Computed values

Hf3C2Te2 (space group R-3m, no. 166) | r²SCAN+D4 | total magnetic moment per atom: 0.00 Bohr magnetons per atom
SrBa2Si4(111) slab (space group P4_2/mnm, no. 136) | r²SCAN | ionisation energy: 1.96 eV
AgPdTeO6 (space group P-31c) | r²SCAN | theoretical density: 6.60 g/cm3 | energy above the lowest-energy combination of other phases: 4 meV atom⁻¹ | crystal binding energy relative to isolated atoms: 3.56 eV per atom | N(E_F): 0.32 per eV per atom
AlNi7P(001) slab (space group Pmmm, no. 47), non-spin-polarized | LDA | γ_surf: 2.24 J m-2
nickel dinitrate(01-1) slab (space group P-1, no. 2) | GGA-PBEsol | γ_surf: 0.12 J m-2
MgHfO3 (space group R-3) | HSE06 | calculated energy band gap: 6.76 eV
Ta7Te4Se9 (space group R3, no. 146) | r²SCAN+rVV10 | calculated lowest direct bandgap: 0.15 eV
Hg3Fe10Mn4 (space group P-4m2, no. 115), face: (1 1 2) | r²SCAN | average surface energy of the equilibrium crystal shape: 0.79 J m-2 | Wulff area fraction of the main facet family: 64 % | degree of elongation of the equilibrium particle shape: 1